DFT results

When triiron aluminide (Fm-3m, no. 225) is calculated with WC, the DOS near E_F (about ±0.2 eV) is 0.842 states/eV per atom, the avg. Fermi velocity v_F is 2.613 10⁵ m/s, the spin polarization near E_F is -47.95 % and the largest local spin magnetic moment μ_spin is 2.328 Bohr magnetons. Measurements on it find an ordered moment of 2.16 μB (DO3, for Fe, 298 K, Fe_II site (8 Fe neighbours), spin moment, neutron diffraction). When MnRu (Pm-3m) is calculated with r2SCAN meta-GGA, the DOS near E_F (about ±0.2 eV) is 0.507 states/eV per atom, the avg. Fermi velocity v_F is 6.009 10⁵ m/s, the spin polarization near E_F is 64.34 % and the largest local spin magnetic moment μ_spin is 3.378 Bohr magnetons. When Mn4N (Pm-3m) (+1.6% uniaxial strain along [111]) is calculated with DFT (PBEsol) (remark: doubtful), the DOS near E_F (about ±0.2 eV) is 0.972 states/eV per atom, the spin polarization near E_F is 58.72 %, the largest local spin magnetic moment μ_spin is 3.084 Bohr magnetons, the elastic strain energy is 2.762 meV/atom and the uniaxial normal stress (compression negative) is 5.421 GPa. In experiments on unstrained Mn4N (ε, Pm-3m), the ordered moment is 3.85 μB (for Mn, 77 K, Mn I site, neutron diffraction). We ran r2SCAN+D3(BJ) on Te2 Zr3 (I4/mmm, no. 139) (+3% biaxial strain in (001), no Poisson relaxation) and found that its DOS near E_F (about ±0.2 eV) is 0.460 states/eV per atom, its elastic strain energy is 29.31 meV/atom and its ⟨σ_∥⟩ (tension positive) is 5.883 GPa. When Ca2RuIrO6 (C2/m) is calculated with r2SCAN meta-GGA (remark: doubtful: the run may have ended in a false, metastable or unconverged electronic or spin state), the DOS near E_F (about ±0.2 eV) is 0.437 states/eV per atom, the spin polarization near E_F is -15.07 % and the largest local spin magnetic moment μ_spin is 1.408 Bohr magnetons. We ran r2SCAN-L on ScHfAu4 (C2/m) (+3% shear strain between [001] and [010]) and found that its DOS near E_F (about ±0.2 eV) is 0.228 states/eV per atom. We ran r2SCAN meta-GGA on Ni1 Ru4 V5 (P4/mmm, no. 123) and found that its DOS near E_F (about ±0.2 eV) is 1.332 states/eV per atom. We ran MS-PBEl on Ag6 Cr1 Pd2 (C2/m, no. 12) and found that its DOS near E_F (about ±0.2 eV) is 0.385 states/eV per atom, its spin polarization near E_F is 22.78 % and its largest local spin magnetic moment μ_spin is 3.711 Bohr magnetons. When Ag3 La2 Ni1 (Pmm2, no. 25) is calculated with vdW-DF-cx, the DOS near E_F (about ±0.2 eV) is 0.774 states/eV per atom. When Cr2 Sb1 Te6 (P-31m, no. 162) is calculated with DFT-LDA, the DOS near E_F (about ±0.2 eV) is 0.521 states/eV per atom, the spin polarization near E_F is -7.28 % and the largest local spin magnetic moment μ_spin is 2.290 Bohr magnetons. When As2 Si2 Ta1 V1 (P4mm, no. 99) ((110) in-plane biaxial strain of +2.4%) is calculated with r2SCAN+SOC, the DOS near E_F (about ±0.2 eV) is 0.231 states/eV per atom. When As1 La1 Sb1 Y1 (R3m, no. 160) is calculated with optB88-vdW, the DOS near E_F (about ±0.2 eV) is 0.139 states/eV per atom. When C4 Ta1 W2 Zr1 (C2/m, no. 12) is calculated with r2SCAN meta-GGA, the DOS near E_F (about ±0.2 eV) is 0.251 states/eV per atom. We ran DFT (PBEsol) on hexagonal close-packed aluminium ([0001], [11-20] shear strain component = +3.6%) and found that its DOS near E_F (about ±0.2 eV) is 0.420 states/eV per atom and its avg. Fermi velocity v_F is 14.50 10⁵ m/s. We ran OFR2 on Mn2 Ti7 (C2/m, no. 12) ((001) in-plane biaxial strain of +1.6%) and found that its DOS near E_F (about ±0.2 eV) is 0.976 states/eV per atom, its elastic strain energy is 6.167 meV/atom and its ⟨σ_∥⟩ (tension positive) is 4.100 GPa. When CuZrP2 (P4/nmm) (at 1.5 GPa) is calculated with MN12-SX, the DOS near E_F (about ±0.2 eV) is 0.262 states/eV per atom.